DFT results

InAlGa2As2P2 (space group Pm, no. 6) by PET-OMat-S (machine-learned potential) → energy of mixing from InGa3As2P2 and InAl3As2P2 in the Pmm2 structure 0.055 meV/atom